First-principles data

Calculations on a neutral Ga-site vacancy (site 4 of 4) in As6 Ga7 Sb1 (I-4m2, #119) (supercell size: 28 atoms, reference: pure elements) with DFT-r2SCAN yield a formation energy E_f of 3.8 eV.

With DFT-HSE06, we obtain for Cd1 Cl6 Na2 Pb1 (R3, #146) a calculated max. energy gap near EF of 4.568 eV and a calculated E_LUMO − E_HOMO of 4.568 eV.